With HISS, we obtain for the neutral O_i defect in MgAuSe2O6 (space group P-1) (30-atom supercell) (remark: doubtful: the average over energy may be far from the value at the Fermi level itself, and can even change the other way) a density of states within about 0.4 eV of the Fermi energy of 0.091 states/eV per atom.

With DFT (r2SCAN), we obtain for the neutral V_Mo defect in Mo2CrPtN (space group P4/mmm) (30-atom supercell) (remark: doubtful) a density of states within about 0.4 eV of the Fermi energy of 0.715 states/eV per atom, a near-EF spin polarization of -5.87 %, a total spin moment per cell of 6.827 μB and a maximum local spin moment of 2.270 μB.

Calculations on a neutral Cu vacancy in La2Cu3Al (space group P63/mmc) (36-atom cell) with HSE12s yield a density of states within about 0.4 eV of the Fermi energy of 0.419 states/eV per atom.

With DFT (PBEsol), we obtain for the neutral V_La defect in LaPtAs (space group P63/mmc) (24-atom supercell) a density of states within about 0.4 eV of the Fermi energy of 0.459 states/eV per atom.

With WC, we obtain for a neutral Rh-on-Ru antisite in Zr3RuRh2 (space group P4/mmm) (24-atom cell) a density of states within about 0.4 eV of the Fermi energy of 0.853 states/eV per atom.

Calculations on the neutral V_Co defect in CeCo3B2 (space group P6/mmm) (36-atom supercell) with DFT (r2SCAN) yield a density of states within about 0.4 eV of the Fermi energy of 0.762 states/eV per atom.

With DFT (PBEsol), we obtain for the neutral V_Sn defect (site 2 of 3) in Ca2RhIr3Sn4 (space group P-4m2) (30-atom supercell) a density of states within about 0.4 eV of the Fermi energy of 0.481 states/eV per atom.

Calculations on Si substituting for N (site 2 of 4) in AlB2N2P (space group P3m1) (25% Si) with r²SCAN+rVV10 yield a density of states within about 0.4 eV of the Fermi energy of 0.113 states/eV per atom.

Calculations on the neutral Ti_i defect in Ti6Sn2O (space group Fm-3m) (36-atom supercell) with r²SCAN+D3(BJ)-ATM yield a density of states within about 0.4 eV of the Fermi energy of 0.941 states/eV per atom.

Calculations on the Sr_K defect in K2NaZnF6 (space group I4/m) (1 out of 6) with hybrid DFT (HSE06) yield a density of states within about 0.4 eV of the Fermi energy of 0.374 states/eV per atom.

Calculations on Ge substituting for Sb (6-fold site) in CaV3Sb4 (space group Fmmm) (1 in 16) with DFT-LDA yield a density of states within about 0.4 eV of the Fermi energy of 0.752 states/eV per atom.

With WC, we obtain for the Au_Co defect in Co2CuSi2 (space group P4/mbm) (1 out of 12) a density of states within about 0.4 eV of the Fermi energy of 0.348 states/eV per atom.

Calculations on ZrPdNiSn (space group F-43m) with hybrid DFT (HSE06) yield a density of states within about 0.4 eV of the Fermi energy of 0.328 states/eV per atom.

With DFT-LDA, we obtain for the In_Ta defect in TaS2 (space group R-3m) (1 out of 8) a density of states within about 0.4 eV of the Fermi energy of 0.424 states/eV per atom.

Calculations on AgO (space group C2/c) with DFT (r2SCAN) yield a density of states within about 0.4 eV of the Fermi energy of 0.194 states/eV per atom.

Calculations on the neutral V_Mn defect (site 1 of 2) in Mn3Pd12Sb (space group P4/mmm) (32-atom supercell) with r²SCAN+rVV10 yield a density of states within about 0.4 eV of the Fermi energy of 0.716 states/eV per atom, a near-EF spin polarization of -9.93 %, a total spin moment per cell of 25.92 μB and a maximum local spin moment of 4.312 μB.